CoAlSi (F-43m), neutral Si vacancy (VSi), cell size N_atoms = 24 by vdW-DF3-opt1 => mean density of states in a window of roughly ±0.4 eV centred on EF 0.620 states/eV per atom
CdHg4Se2Te3 (Cm) by PBEsol => cell volume per atom 32 Å^3/atom
MgY3N, (10-10)-oriented film, approximately 8 Å thick, {211} in cubic notation, with lanthanum replacing the outermost yttrium by SOGGA => vacuum work function 2.6 eV
MgScZn3 (P21/m), neutral Sc interstitial, 40-atom cell, from the pure elements by PBEsol => E_form 1.6 eV
MgY2Cd4 (C2/m) by PBEsol => enthalpy of formation -0.3 eV/atom
Ca2Pd3Ga (R-3m), neutral Pd vacancy, 24-atom cell by r²SCAN => mean outward relaxation of the nearest neighbours around the defect -0.001 angstrom, greatest distance moved by any host atom 0.087 angstrom
Mg4NbRh5 (P4/mmm), Zr replacing Nb (ZrNb), 1 in every 4 substituted by r²SCAN => lattice parameter a 3.153 angstrom, cell length c 15.33 angstrom, mean dopant–neighbour distance over the 8 closest atoms 2.710 angstrom, change in average atomic volume 0.596 %
Zr2TiN (P63/mmc), (11-20)-oriented surface, 6.3 Å slab by r²SCAN => γ_surf 2.0 J m-2